Simulation summary

monoclinic B2O9S2 (C2, No. 5), +1.5% biaxial strain in (001), no Poisson relaxation
functional: mTASK
hole mass (harmonic mean over directions): 3.020 m_e

trigonal indium aluminum tungsten oxide (InAlW2O8) (P-3m1, No. 164)
functional: EV93
remark: doubtful
hole mass (harmonic mean over directions): 3.307 m_e

cubic strontium zirconium hafnium oxide (Sr2ZrHfO6) (Fm-3m, No. 225), constrained to the Sr2ZrTiO6 lattice
functional: HISS
remark: doubtful
hole mass (harmonic mean over directions): 1.141 m_e

orthorhombic ordered Os2Si1.5Ge1.5 (C222, No. 21)
functional: LDA
hole mass (harmonic mean over directions): 0.256 m_e

monoclinic C6H4Br2O2Se (Pc, No. 7), 0.5 GPa
functional: rVV10
remark: doubtful: two programs disagree under rVV10
hole mass (harmonic mean over directions): 4.558 m_e

rhombohedral yttrium gallium arsenide (YGa6As7) (R3m, No. 160)
functional: GGA-PBEsol
hole mass (harmonic mean over directions): 0.162 m_e

orthorhombic barium calcium cadmium phosphide (BaCaCdP2) (Cmc21, No. 36), constrained to the BaCaZnP2 lattice
functional: r²SCAN
hole mass (harmonic mean over directions): 0.352 m_e

monoclinic Ag3As2O8Sc (C2/m, No. 12), biaxial ε∥ = +2.4%, (100) plane
functional: v2-sregTM
remark: doubtful
hole mass (harmonic mean over directions): 3.830 m_e